methylated amorphous SiO2 (a model of SiOCH), with 2.8 Si-CH3 and 1.4 OH per nm², reaction C6H15Si* + H2 → C6H16Si + H* at a full inhibitor layer of butyl(dimethylamino)dimethylsilane (bound by SiMe2(nBu)(NMe2) + H* → SiC6H15* + C2H7N; 0.7 per nm²), 1.45 nm² cell by optB88-vdW//r2SCAN+rVV10 (remark: r2SCAN+rVV10 missed its lab check on layers' densities and losses; one patch of a glass that a learned potential made; the slab may have a lower form) => activation barrier from the adsorbed state 2.58 eV, transition-state energy relative to the separated reactants 2.52 eV, reaction energy with the products still adsorbed, referenced to the separated reactants 1.10 eV, overall energy change of reaction from isolated reactants to isolated products 1.91 eV, E<sub>des</sub> of the gaseous product 0.81 eV
otherwise H-terminated Si(110), reaction Cl* + H* → HCl(g) (recombinative desorption) at two bonded surface atoms (Si-Cl and Si-H), 1.25 nm² supercell by HSE06-D3(BJ)//r2SCAN+rVV10 with a CCSD(T) cluster correction (remark: r2SCAN+rVV10 missed its lab check on barriers) => E<sub>act</sub> 2.89 eV, reverse activation energy from the adsorbed products 0.05 eV, energetic span of the reaction path, desorption included (largest rise from any state to a later one) 3.07 eV